compound; symmetry; case; functional; remark; result
Mo2SSe2Te; P3m1; -1.5% uniaxial strain along [0001]; B3LYP; -; computed minimum direct band gap 1.612 eV
Hf2TiVN4; P2/m; -; SCAN; doubtful: it includes the strain energy of another functional's geometry; formation energy per atom -1.81 eV/atom
Ni6NdGe6; Cmcm; -; GGA-PBE; -; "lattice parameter a 7.980 angstrom; b-axis length 17.98 angstrom; lattice parameter c 5.172 angstrom"
Hf2CS MAX phase; -; -; optB88-vdW; -; formation energy per atom -1.58 eV/atom
Mg10GeBi; C2; -; r2SCAN+D3(BJ); -; DOS near E_F (about ±0.4 eV) 0.417 states/eV per atom
CsNa2; P63/mmc; -; r²SCAN; -; computed E_gap 0.00 eV
B2NP; Pmm2; -; rVV10; -; computed E_gap 0.42 eV
MnFe2Pd4Ni5; Pmm2; -; GGA-PBE; -; net spin moment 1.20 μB/atom
Cd2SO; P4/mmm; (110) in-plane biaxial strain of +1%, no out-of-plane cell relaxation; r2SCAN+D4; -; computed minimum direct band gap 1.430 eV
VCrO3; R3c; under biaxial strain of +1% in the (0001) plane; GGA-PBEsol; -; strain perpendicular to the (0001) plane -1.038 %
Ga5InAs3Sb3; Cm; -; LDA; -; formation energy per atom -0.18 eV/atom
ordered Ge0.5Si0.5O2; F-43m; -; LDA; -; average electron effective mass 0.53 m_e